Computed values

When Ca2ZrSnP3N (No. 6) is calculated with DFT-HSE06 (remark: doubtful: it includes the strain energy of another functional's geometry), the ΔH_mix relative to Ca2ZrSnN4 (P2/m) and Ca2ZrSnP4 (P2/m) is 64.98 meV atom⁻¹.